## Ge2CO2 [I-4m2], sheet, 2 layers
SCAN results
remark: doubtful
directionally averaged hole effective mass (harmonic mean): 0.553 m0

## Hf2ZrS2Se4 [Cm], sheet, 2 layers
rev-vdW-DF2 results
directionally averaged hole effective mass (harmonic mean): 0.187 m0

## BaSrZr₂O₆ [Amm2]
AM05 results
remark: doubtful
directionally averaged hole effective mass (harmonic mean): 1.520 m0

## Zn₄Te₂SeS [P-42m]
PBE+D3 results
directionally averaged hole effective mass (harmonic mean): 0.220 m0

## Be₂Zn₃Se₂Te₃ [Cm]
GLLB-SC results
directionally averaged hole effective mass (harmonic mean): 0.307 m0

## ordered In₀.₄Al₀.₆As [C2]
PBE+D3(BJ) results
directionally averaged hole effective mass (harmonic mean): 0.164 m0

## Hf₂TiSnO₈ [P2]
GGA-PBE results
remark: doubtful
directionally averaged hole effective mass (harmonic mean): 4.157 m0

## chalcopyrite CdSnP2 [I-42d]
r²SCAN+D3(BJ) results
directionally averaged hole effective mass (harmonic mean): 0.157 m0
Voigt–Reuss–Hill shear modulus: 31.62 GPa
Young's modulus E in the Hill approximation: 82.08 GPa
elastic stiffness c11: 94.99 GPa
elastic stiffness c12: 53.54 GPa
elastic stiffness c13: 54.77 GPa